Computed values

crystal & space group & method & result \\
\hline
Y$_{2}$InSi & Amm2, no. 38 & PET-OMAD-S (machine-learned potential) & lowest optical-branch frequency at the BZ center (negative for an imaginary mode) 102.3 cm-1 \\
HfMoSi$_{4}$C$_{6}$ & Pmm2, no. 25 & MACE-MPA-0 (machine-learned potential) & formation enthalpy -0.10 eV/atom \\